DFT results

Crystal; Symmetry; Case; Functional; Remark; WF [eV]
VCr2Mn; #216; (110) facet, 6.0 Å film; r2SCAN+rVV10; doubtful: the run may have ended in a false, metastable or unconverged electronic or spin state; 4.77
SnCoGe; #216; (110) facet, 10.4 Å film; HSEsol; -; 4.69
Sc3BiTe2; #139; (110) facet, 11.7 Å film; DFT-HSE06; -; 3.45
ZrMo4; -; (100) film, about 7 Å thick ({210} on the underlying cubic axes), with Cr for the outermost Mo; DFT-PBEsol; -; 4.51